corundum (Al$_2$O$_3$), C–Ga defect pair (C$_{O}$–Ga$_{Al}$), charge 0, spin 1, about C1 symmetry, nucleus: C with 1 Ga at 1.90 Å and 3 Al at 1.94 to 2.13 Å, part of the defect and with the most spin | HSE06 | smallest-magnitude principal value of the ¹³C hyperfine tensor: -45.3 MHz | principal ¹³C hyperfine coupling constant of intermediate magnitude: 55.1 MHz | ¹³C hyperfine principal value A$_{zz}$ (largest in magnitude): 63.3 MHz | part of the ¹³C hyperfine constant a$_{iso}$ due to core-electron spin polarization: -78.5 MHz
diamond (C), Pd on a lattice site (Pd$_{C}$), charge +1, spin 1/2, about C3v symmetry, nucleus: C with 3 C at 1.48 to 1.51 Å and 1 Pd at 1.85 Å, 3.11 Å from the atom with the most spin, mean of 3 alike | HSE06 | smallest-magnitude principal value of the ¹³C hyperfine tensor: -0.50 MHz | principal ¹³C hyperfine coupling constant of intermediate magnitude: -0.94 MHz | ¹³C hyperfine principal value A$_{zz}$ (largest in magnitude): 10.0 MHz | part of the ¹³C hyperfine constant a$_{iso}$ due to core-electron spin polarization: -3.36 MHz
3C-SiC, Pt atom occupying a Si lattice site (Pt$_{Si}$), 3C polytype, charge 0, spin 1, about Cs symmetry, nucleus: C with 4 Si at 1.88 to 1.89 Å, 4.76 Å from the atom with the most spin, mean of 4 alike, the higher in isotropic coupling's size of 2 such | HSE06 (remark: the ground state is unsure) | smallest-magnitude principal value of the ¹³C hyperfine tensor: 4.51 MHz | principal ¹³C hyperfine coupling constant of intermediate magnitude: 4.54 MHz | ¹³C hyperfine principal value A$_{zz}$ (largest in magnitude): 6.87 MHz | part of the ¹³C hyperfine constant a$_{iso}$ due to core-electron spin polarization: -0.63 MHz
α-Ge, C-vacancy complex (C$_{Ge}$–V$_{Ge}$), at the measured lattice, charge -3, spin 1/2, about Cs symmetry, nucleus: C with 3 Ge at 1.99 to 2.00 Å, part of the defect and with the most spin | HSE06 | smallest-magnitude principal value of the ¹³C hyperfine tensor: 44.7 MHz | principal ¹³C hyperfine coupling constant of intermediate magnitude: 44.9 MHz | ¹³C hyperfine principal value A$_{zz}$ (largest in magnitude): 203 MHz | part of the ¹³C hyperfine constant a$_{iso}$ due to core-electron spin polarization: -64.6 MHz